DFT results

Compound & Space group & Theory & Relative energy vs. the Amm2 polymorph [meV atom⁻¹] \\
\hline
cubic barium metatitanate & Pm$\bar{3}$m & CHGNet 0.3.0 (machine-learned potential) & 14.37 \\
BaSrZr2O6 & Cmmm & r2SCAN & -3.00 \\